Simulation summary

crystal  system  method  remark  effective coordination number (ECN) of W  average length of bonds to W [Å]  effective coordination number (ECN) of O  average length of bonds to O [Å]
Sc/W co-doped tetragonal Hf0.5Zr0.5O2 (P42/nmc) with 12.5% Sc and 6.25% W on the cation sites  fully relaxed Hf13Zr13Sc4W2O64 supercell, one special quasi-random structure  r2SCAN+rVV10  the tetragonal cell is distorted, and is tetragonal only on average  5.2  1.880  3.1  2.102